DFT results

HSE06 run on CdAs₂O₆ (space group P3̄1m, no. 162) finished: n-type Fermi surface complexity factor N_v*K* from HSE06 = 1, HSE06 electron effective mass along the lightest direction = 0.28 mₑ, HSE06 conduction-band effective mass in the heavy-mass direction = 0.34 mₑ, assured n-type complexity factor calculated with the HSE06 hybrid functional = 1, assured electron DOS mass m_de calculated with the HSE06 hybrid functional = 0.30 mₑ, smallest HSE06 direct gap between the first and second conduction bands near the band edge (up to 5 eV) = 3.11 eV
r2SCAN run on CdSnO2(OH)2 (space group Cm), (310) surface (remark: may be polar) finished: γ_surf = 0.8 J m⁻²
HSE06 run on Ag₂HgCl₄ (space group Fd3̄m, no. 227) finished: computed band gap = 2.2 eV
r2SCAN+rVV10 run on CuInMo₃I₈ (space group P1̄, no. 2) finished: total magnetic moment per atom = 0.0 μ_B/atom
r2SCAN run on Hf₃SiN (space group Cmcm, no. 63), V_N⁰, N-rich regime finished: E_f = 4.4 eV
r2SCAN run on (101̄2)-oriented HfWC₂ surface (space group P6₃/mmc, no. 194) finished: γ_surf = 2.7 J m⁻²
a fit to the RPA's screening (on r2SCAN's bands) run on Cd2Si2AsP3 (space group C2) finished: screening wave vector = 1.23 Å⁻¹
r2SCAN run on (101)-oriented Mn₆SiB₂ surface (space group Immm, no. 71) finished: vacuum work function = 4.8 eV